With HSE06 ΔSCF on r2SCAN+rVV10 geometries, we obtain for an O atom (bonded to H and C; donating an H bond to O) of intact adsorbed acetic acid on amorphous InGaZnO4 with 6.9 OH groups/nm² (coverage = 0.86/nm2) (remark: not checked against measurements; one small patch, and a learned potential made the glass; the surface is metastable, as it has a lower form) a ΔBE(O 1s) vs. O bonded to H and C in AcOH(g) of -1.78 eV.
With RPBE ΔSCF on r2SCAN+rVV10 geometries, we obtain for an O atom (bonded to H and C; donating an H bond to O) of intact adsorbed acetic acid on 0.25 ML O(hcp)/Ru(0001)-(2×2) (coverage = 0.99/nm2) (remark: not checked against measurements) a binding-energy shift ΔEb of the O 1s photoemission peak after adding the work function of the surface without adsorbates, taking O attached to H and C in gas-phase AcOH as zero of -1.78 eV.
Calculations on the Be(Ga) defect in β-gallium sesquioxide (C2/m) (charge -1, on the Ga site with 4 O at 1.84 to 1.87 Å, atom: O with 1 Be at 1.68 Å and 2 Ga at 1.92 Å, 1.7 Å from the defect) with PBEsol ΔSCF on r2SCAN geometries (remark: such values missed their lab check) yield a ΔEB(O 1s) relative to the same site in the perfect lattice of -0.91 eV and an O 1s XPS chemical shift vs. the mean of all oxygen sites in the defect-free crystal of -1.13 eV.
With r2SCAN ΔSCF on HSE06 geometries, we obtain for an O atom (bonded to 2 Si at 1.62 Å with an angle of 151°; 2.7 Å into the amorphous SiO2 from the Si/SiO2 interface at the channel's upper face) in a stack of La-doped HfO2/SiO2/Si(001) (remark: atoms' shifts narrowly missed their lab check; one small model of the interface) an O 1s BE shift (vs. mean line inside the a-SiO2 on top of the channel) of -0.07 eV.
Calculations on an O atom (bonded to 2 Hf at 1.99 to 2.54 Å and 1 Zr at 2.04 Å; 2.7 Å from the defect's centre; 3.1 Å into the orthorhombic Hf0.5Zr0.5O2 from the interface) at an O vacancy (charge -2; 5.7 Å into the orthorhombic Hf0.5Zr0.5O2 from the interface) in a stack of orthorhombic-phase (100) Hf0.5Zr0.5O2 on top of a-SiO2 with HSE06 ΔSCF (remark: atoms' shifts narrowly missed their lab check; one small model of the interface; the alloy is an ordered stand-in) yield a core-level O 1s binding-energy shift (relative to the mean line inside the orthorhombic Hf0.5Zr0.5O2 without the defect) of -1.00 eV.
Calculations on an O atom (bonded to 1 Al at 1.87 Å and 3 Hf at 2.18 to 2.21 Å; bonded to the added Al; 4.4 Å into the monoclinic HfO2(010) from the electrode's outer plane) at Al on Hf's site (3.4 Å into the monoclinic HfO2(010) from the electrode's outer plane) in a stack of monoclinic HfO2(010) between TiN(001) electrodes with 7.5 more O per nm² with LAK ΔSCF on r2SCAN geometries (remark: atoms' shifts narrowly missed their lab check; one small model of the interface; the shift's zero is unsure by a few tenths of an eV) yield an O 1s BE shift (zero at the mean line of defect-free monoclinic HfO2(010), 3–5.5 Å from the metal) of 0.43 eV.
With HSE06 ΔSCF on r2SCAN+rVV10 geometries, we obtain for an O atom (in CO; bonded to C) of reacted CO (inserted into a surface Ge-Si bond) on Si0.5Ge0.5(100)-(2×1), with one H on each dimer atom (coverage 0.82 per nm²) (remark: not checked against measurements; one random arrangement of the alloy; other products may be lower; less sure, as electrons probably drifted into a level that the hole pulls down) a ΔBE(O 1s) vs. O bonded to C in CO(g) of -6.99 eV.
With r2SCAN ΔSCF on HSE06 geometries, we obtain for an O atom (bonded to 2 Si at 1.63 to 1.64 Å with an angle of 134°; 4.0 Å from the defect's centre; 2.5 Å into the amorphous SiO2 from the interface) at an O vacancy (charge 0; 5.6 Å into the amorphous SiO2 from the interface) in a stack of SiO2 on (001)-oriented Si0.75Ge0.25 strained to match the silicon lattice (remark: atoms' shifts narrowly missed their lab check; one small model of the interface; the alloy is an ordered stand-in) an oxygen 1s binding energy minus its average over the interior of the amorphous SiO2 lacking the defect of -0.06 eV.
Calculations on an O atom (bonded to 3 Ti at 2.21 to 2.28 Å and 2 Zr at 2.23 to 2.24 Å; 2.5 Å from the defect's centre; 1.4 Å outside the electrode's outer plane that the polarization points away from) at an O vacancy (3.8 Å into the orthorhombic Hf0.5Zr0.5O2 from the electrode's outer plane that the polarization points away from) in a stack of TiN(111)/o-Hf0.5Zr0.5O2/TiN(111) capacitor with 5.6 excess O atoms/nm² with LAK ΔSCF on r2SCAN geometries (remark: atoms' shifts narrowly missed their lab check; one small model of the interface; the oxide has a head-to-head domain wall; the shift's zero is unsure by a few tenths of an eV) yield a core-level O 1s binding-energy shift (relative to the mean line 3 to 5.5 Å from the metal in the orthorhombic Hf0.5Zr0.5O2 without the defect) of -0.13 eV.
Calculations on an O atom (bonded to 1 Al at 1.75 Å, 1 Ga at 1.85 Å and 1 Zn at 1.97 Å; 3.9 Å from the defect's centre; 0.2 Å into the amorphous InGa3Zn2O8 from the interface) at an O vacancy with added 2 H (charge +2; 0.9 Å into the amorphous InGa3Zn2O8 from the interface) in a stack of a-Al2O3-coated a-InGa3Zn2O8 with PBEsol ΔSCF on HSE06 geometries (remark: atoms' shifts narrowly missed their lab check; one small model of the interface; includes a wider rearrangement of the stack) yield a ΔEB(O 1s) relative to the same atom in the defect-free system of 0.03 eV, an O 1s chemical shift due to initial-state effects, relative to the same atom in the defect-free system of 0.04 eV and a final-state component of the O 1s CLS vs. the same atom in the defect-free cell of -0.01 eV.
With r2SCAN ΔSCF, we obtain for the Ge(Zr) defect in baddeleyite (zirconium(IV) oxide) (charge -2, atom: O with 3 Zr at 2.10 to 2.16 Å and 1 Ge at 2.70 Å, 2.7 Å from the defect) (remark: such values missed their lab check) a ΔEB(O 1s) relative to the same site in the perfect lattice of -0.92 eV, an O 1s XPS chemical shift vs. the mean of all oxygen sites in the defect-free crystal of -0.70 eV, an initial-state component of the oxygen 1s XPS chemical shift, referenced to the same crystallographic site in the defect-free host of -0.82 eV and a core-hole screening component of the oxygen 1s XPS chemical shift vs. the same crystallographic site in the defect-free crystal of -0.10 eV.
With PBEsol ΔSCF on r2SCAN+rVV10 geometries, we obtain for an O atom (in Cl3MoO; bonded to Mo, and to Ti of the surface) of reacted MoOCl4 (split into Cl3MoO (on O and Ti) and Cl (on Ti)) on bare anatase TiO2(101) (coverage 0.86 per nm²) (remark: not checked against measurements; other products may be lower) a ΔBE(O 1s) vs. O bonded to Mo in MoOCl4(g) of -1.96 eV.
Calculations on an O atom (neighbours Ga at 1.80 Å (which has 4 O), Zn at 1.91 Å (4 O), Zn at 1.94 Å (4 O); 3.54 Å from the defect) at an O vacancy (charge +2; the missing O was bonded to 1 In and 3 Zn; nearest metals Zn at 1.8 Å, Zn at 2.7 Å, In at 3.1 Å, Zn at 3.5 Å and Ga at 3.6 Å) in amorphous In-Ga-Zn oxide (In:Ga:Zn = 2:1:2) with LAK ΔSCF on r2SCAN geometries (remark: not checked against measurements; a learned potential made the glass; includes a lasting rearrangement of the glass; without the cell's charged background, about 0.2 eV higher per unit of positive charge) yield a core-electron binding energy shift ΔCEBE of O 1s from the O mean in the defect-free film of -0.09 eV.
Calculations on an O atom (neighbours In at 2.09 Å (which has 5 O), In at 2.11 Å (5 O), In at 2.15 Å (5 O); 1.93 Å from the defect) at an O vacancy (charge +2; the missing O was bonded to 4 In; nearest metals In at 2.1 Å, In at 2.4 Å, In at 2.5 Å, In at 2.6 Å and Zn at 3.7 Å) in amorphous oxide with a metal composition of In:Ga:Zn = 5:1:3 with HSE06 ΔSCF on r2SCAN geometries (remark: not checked against measurements; a learned potential made the glass; without the cell's charged background, about 0.2 eV higher per unit of positive charge) yield a core-electron binding energy shift ΔCEBE of O 1s from the O mean in the defect-free film of 0.14 eV.
Calculations on the V(Hf) defect in monoclinic hafnium(IV) oxide (P2_1/c) (charge -4, atom: O with 2 Hf at 1.93 to 1.99 Å, 2.1 Å from the defect) with r2SCAN ΔSCF (remark: such values missed their lab check) yield a ΔEB(O 1s) relative to the same site in the perfect lattice of -1.80 eV, an O 1s XPS chemical shift vs. the mean of all oxygen sites in the defect-free crystal of -2.05 eV, an initial-state component of the oxygen 1s XPS chemical shift, referenced to the same crystallographic site in the defect-free host of -1.68 eV and a core-hole screening component of the oxygen 1s XPS chemical shift vs. the same crystallographic site in the defect-free crystal of -0.12 eV.
Calculations on F on O's site next to Mg on Al's site in alpha-Al2O3 (R-3c) (charge 0, atom: O with 3 Al at 1.81 to 1.94 Å and 1 Mg at 1.93 Å, 1.9 Å from the defect) with r2SCAN ΔSCF (remark: such values missed their lab check) yield a ΔBE(O 1s) vs. defect-free bulk of -0.49 eV, an O 1s initial-state CLS vs. defect-free bulk of -0.61 eV and a final-state contribution to the O 1s core-level shift relative to the perfect crystal of 0.12 eV.
Calculations on an O atom (in Cl4HOSi2; bonded to H and Si; donating an H bond to O) of the adsorbed product of the step O-Si(SiCl3)Cl2* + H2O → O-Si(SiCl3)Cl(OH)* + HCl (earlier: Si2Cl6 binds at O-H and loses Cl as HCl; SiCl3 = trichlorosilyl) on amorphous SiO2 with 4.1 OH per nm² (coverage 0.69 per nm²) with HSE06 ΔSCF on r2SCAN+rVV10 geometries (remark: not checked against measurements; one small patch, and a learned potential made the glass; the surface is metastable, as it has a lower form; the product may have lower forms) yield a XPS chemical shift of O 1s vs. O bonded to 2 H in H2O(g) of -1.79 eV.
Calculations on an O atom (bonded to 2 Si at 1.60 to 1.62 Å with an angle of 159°; 2.1 Å from the defect's centre; 2.5 Å into the amorphous SiO2 from the interface) at an O vacancy (charge 0; 0.4 Å into the amorphous SiO2 from the interface) in a stack of a-SiO2 on a-InGaZnO4 (model 2) with PBEsol ΔSCF on HSE06 geometries (remark: atoms' shifts narrowly missed their lab check; one small model of the interface; includes a wider rearrangement of the stack; includes this model's interface dipole) yield an oxygen 1s binding energy minus its average over the interior of the amorphous InGaZnO4 lacking the defect of 1.51 eV, an O 1s core-level shift in the initial-state approximation, relative to the average for atoms inside the amorphous InGaZnO4 in the absence of the defect of 0.05 eV and a final-state shift ΔEFS(O 1s) vs. the mean line inside a-InGaZnO4 without the defect of 1.46 eV.
With HSE06 ΔSCF, we obtain for an O atom (bonded to 2 Si at 1.61 Å with an angle of 144°; 5.7 Å into the amorphous SiO2 from the interface) in a stack of model 3 of the SiO2/Si(001) interface (remark: atoms' shifts narrowly missed their lab check; one small model of the interface) an O 1s chemical shift from the average binding energy in the bulk-like region of the amorphous SiO2 of -0.01 eV.
With r2SCAN ΔSCF on r2SCAN+rVV10 geometries, we obtain for an O atom (bonded to C and Hf; accepting an H bond from N; one of 3 alike) of intact adsorbed Hf(OMe)4 on Si3N4 (amorphous, 4.3 NH2 + 4.3 NH per nm²) (coverage = 0.86/nm2) (remark: not checked against measurements; one small patch, and a learned potential made the glass; the surface is metastable, as it has a lower form) an O 1s CLS vs. the central O of C–O–Hf in gaseous Hf(OMe)4 of -1.40 eV, an initial-state part of the O 1s shift (relative to O bonded to C and Hf in gaseous Hf(OMe)4) of -0.34 eV and a final-state (screening) part of the O 1s shift (relative to O bonded to C and Hf in gaseous Hf(OMe)4) of -1.06 eV.
With r2SCAN ΔSCF, we obtain for an O atom (neighbours In at 2.07 Å (which has 4 O), In at 2.14 Å (6 O), In at 2.17 Å (6 O); 1.89 Å from the defect) at an O vacancy holding one H (charge +1; as H on metal; the missing O was bonded to 3 In; nearest metals In at 2.1 Å, In at 2.1 Å, In at 2.1 Å, Ga at 3.5 Å and In at 3.8 Å) in amorphous oxide with a metal composition of In:Ga:Zn = 3:1:1 (remark: not checked against measurements; a learned potential made the glass; without the cell's charged background, about 0.2 eV higher per unit of positive charge) a core-electron binding energy shift ΔCEBE of O 1s from the O mean in the defect-free film of -0.16 eV.
With HSE06 ΔSCF on r2SCAN geometries, we obtain for an O atom (neighbours In at 2.06 Å (which has 4 O), In at 2.20 Å (6 O), In at 2.20 Å (6 O), In at 2.42 Å (5 O); 2.83 Å from the defect) at an O vacancy (charge 0; the missing O was bonded to 2 In and 1 Ga; nearest metals Ga at 1.8 Å, In at 2.1 Å, In at 2.6 Å, In at 3.1 Å and In at 3.2 Å) in amorphous oxide with a metal composition of In:Ga:Zn = 10:1:1 (remark: not checked against measurements; a learned potential made the glass; it may ionize in a larger cell) a core-electron binding energy shift ΔCEBE of O 1s from the O mean in the defect-free film of 0.47 eV.
With r2SCAN ΔSCF, we obtain for an O atom (neighbours Ga at 1.79 Å (which has 4 O), Zn at 1.94 Å (4 O), Zn at 2.05 Å (4 O)) in amorphous oxide with a metal composition of In:Ga:Zn = 3:1:2 (sample 4, generated by quenching, no defect introduced) (remark: not checked against measurements; a learned potential made the glass) a core-electron binding energy shift ΔCEBE of O 1s from the O mean in the defect-free film of 0.12 eV.
Calculations on an O atom (in CO; bonded to C) of reacted CO (inserted into a surface Si-Si bond) on hydrogen-passivated Si(100)-2×1 surface with a single H on every dimer atom (coverage = 0.85/nm2) with r2SCAN ΔSCF on r2SCAN+rVV10 geometries (remark: not checked against measurements; other products may be lower; less sure, as electrons probably drifted into a level that the hole pulls down) yield a ΔBE(O 1s) vs. O bonded to C in CO(g) of -7.11 eV and a core-hole screening part of the O 1s CLS relative to O bonded to C in an isolated CO molecule of -4.76 eV.